Calculated properties

- Pt₃CuO₄ (space group Pmna, No. 53): r2SCAN+rVV10 enthalpy of formation -0.6 eV atom⁻¹